DFT results

Compound, Symmetry, Theory, Calculated electronic band gap [eV], observed
In8 Pt1 Sc2, P4/mmm, DFT (r2SCAN), 0.0, -
La5 Pb3 S1, P63/mcm, DFT (r2SCAN), 0.0, -
As4 Ge1 Sr4, P42/nmc, r2SCAN+rVV10, 0.3, -
Al2 Am1 Eu1 O6, Imm2, hybrid DFT (HSE06), 1.0, -
CdTe (cadmium telluride), P42/mnm, hybrid DFT (HSE06), 1.7, "CdTe (cubic, F-43m): band gap = 1.44 eV (direct)"
Ge1 Sb1 Sc4 Te2, P2/m, DFT (r2SCAN), 0.0, -
Br8 In3 K3 Mg1, R-3m, hybrid DFT (HSE06), 3.6, -
C11H12N4O3S, P-1, hybrid DFT (HSE06), 3.5, -
Cl6 Cu1 K2 Li1, P21/c, hybrid DFT (HSE06), 1.5, -
Br2 F1 Gd1, P63/mmc, hybrid DFT (HSE06), 4.7, -
C12H14N2NiO8, P-1, hybrid DFT (HSE06), 3.4, -
Co1 Cs2 Mn1 S4, Fddd, hybrid DFT (HSE06), 0.9, -
Cs2Rb2HgSb2, R-3m, hybrid DFT (HSE06), 1.5, -
Ag1 F2 O2 V1, P21/m, hybrid DFT (HSE06), 2.6, -
Al1 Ca2 Nb1 O6, I4/m, DFT (r2SCAN), 3.8, -
Cd2V2O7 (cadmium pyrovanadate), C2/m, hybrid DFT (HSE06), 4.0, -